Computed values

## gaseous Hf(tBu)Cl3, name: (tert-butyl)trichlorohafnium
binary-encounter-Bethe (BEB) theory on Hartree-Fock orbitals with an ωB97M-V threshold results
remark: not checked against measurements; Hartree-Fock's electronic state may differ from DFT's
electron-impact ionisation rate coefficient for Maxwellian electrons at kT = 2 eV: 4e-16 m³/s
electron-impact ionisation rate coefficient for Maxwellian electrons at kT = 3 eV: 3.6e-15 m³/s
electron-impact ionisation rate coefficient for Maxwellian electrons at kT = 5 eV: 2.7e-14 m³/s
electron-impact ionisation rate coefficient for Maxwellian electrons at kT = 10 eV: 1.5e-13 m³/s

## (2×1)-O/Mo(110) with 1/2 ML of O at 3-fold sites, H2 adsorbed, 1.12 nm² surface unit cell, gas-phase pressure of 10 Pa
transition-state theory on r2SCAN+rVV10 results
remark: not checked against measurements
common logarithm of the fraction of sites occupied by the intact molecule at equilibrium at 250 °C, disregarding reactions: -9.5

## reaction CH<sub>2</sub>CCH* + O* → CHCCH* + OH* on the W(110) surface
RPBE//rev-vdW-DF2 results
transition-state energy relative to the separately adsorbed reactants: 1.86 eV

## Br/β-Si<sub>3</sub>N<sub>4</sub>(0001) (6.0 NH<sub>2</sub> nm⁻², 6.0 NH nm⁻²), surface concentration 0.67E14 cm-2
r2SCAN+rVV10 results
remark: a self-trapped state could be lower; the gap nearly closes, so it's sensitive to the cell and method
Q<sub>Bader</sub>(adsorbate), net: -0.71 e
ΔE<sub>vac</sub> on adsorption: 1.63 eV
absolute Hirshfeld spin moment of the adsorbate: 0.08 Bohr magnetons

## V_O near the a-HfO<sub>2</sub>/a-SiO<sub>2</sub> interface, 5.5 Å into the amorphous HfO2 from interface 1, total charge 0, reaction: the O vacancy + H2 → 2 H on its cations
r2SCAN+rVV10 results
remark: one path at one site in one model; not checked against measurements
energy of the reaction-path starting point relative to the neutral site and H<sub>2</sub> at infinite separation: 0.28 eV
E<sub>TS</sub> − E(site⁰) − E(H<sub>2</sub>, gas): 0.35 eV
FS energy referenced to the separated reactants, neutral site and gas-phase H<sub>2</sub>: -1.91 eV

## gaseous ZnMe(CH2SiMe3), name: methyl(trimethylsilylmethyl)zinc
ωB97M-V without VV10//ωB97X-D3(BJ) results
dipole moment: 0.36 D

## wurtzite GaN [P63mc], Si on Ga's site next to a vacancy of N, net spin 1 μB at charge +1 and 0 μB at charge 0
HSE06 results
remark: the pair isn't bound at some charges
mass-weighted atomic displacement between the relaxed +1 and 0 charge states: 4.57 amu^½ Å
largest shift in atomic position between the relaxed +1 and 0 charge states: 0.30 Å

## H-Si(110) surface with each top Si atom singly terminated, etch step Cl2(g) → Cl (on a further Si) + Cl (on the site's own Si and its neighbour H), with the surface's Si-H (the named bond) parted (the first reaction of Cl2 near the Si-H end group's bond of (*Si)(*SiH)2SiH), supercell cross-section 1.25 nm²
rev-vdW-DF2//r2SCAN+rVV10 results
remark: not checked against measurements
energy of adsorption before reaction (negative = favourable): -0.22 eV
reaction energy from separated reactants to product: -0.50 eV

## yttrium ruthenium silicide (YRu<sub>2</sub>Si<sub>2</sub>) [I4/mmm]
r2SCAN + Boltzmann transport results
remark: this method missed its lab check
electron mean free path λ along a at 295 K, from the ρλ product and the phonon-limited resistivity: 8.78 nm
EMFP at 295 K, ∥ c (ρλ product / phonon-limited resistivity): 9.00 nm
λ<sub>e</sub> along a (current-weighted, T = 295 K): 9.24 nm
current-weighted average electronic mean free path in the c direction at 295 K: 9.47 nm

## zinc-blende AlP [F-43m], Na on Al's site, charge -2, no free-carrier scattering, 1e20 defects/cm³
HSE06 (partly with r2SCAN force constants) + T-matrix and Boltzmann transport results
remark: the same calculation in r2SCAN missed its lab check on dopants that give free carriers; the defect's scattering is probably a little low
mean phonon-defect scattering rate τ⁻¹ at a frequency of 1 THz: 0.31 ns⁻¹
mean phonon-defect scattering rate τ⁻¹ at a frequency of 1.5 THz: 2.0 ns⁻¹
mean phonon-defect scattering rate τ⁻¹ at a frequency of 2 THz: 16 ns⁻¹
mean phonon-defect scattering rate τ⁻¹ at a frequency of 3 THz: 100 ns⁻¹
mean phonon-defect scattering rate τ⁻¹ at a frequency of 4 THz: 120 ns⁻¹
mean phonon-defect scattering rate τ⁻¹ at a frequency of 6 THz: 92 ns⁻¹

## clean Ru(0001), reaction Ru(C6H6)(chd) → Ru(chd)* + C6H6* (Ru(C6H6)(chd) = (benzene)(1,3-cyclohexadiene)ruthenium), simulation cell cross-section 1.01 nm²
r2SCAN+rVV10 results
remark: not checked against measurements
adsorbed-product state energy with respect to the isolated reactants: -4.12 eV

## MeCHO adsorbed on amorphous Si2N2O with 1.7 NH2, 3.4 OH and 3.4 NH per nm², molecularly adsorbed at 0.85 per nm²
r2SCAN+rVV10 results
remark: one small patch, and a learned potential made the glass; the surface is metastable, as it has a lower form; at best metastable, as a reacted form is lower in r2SCAN+rVV10
Q<sub>Bader</sub>(adsorbate), net: -0.43 e
ΔE<sub>vac</sub> on adsorption: -0.33 eV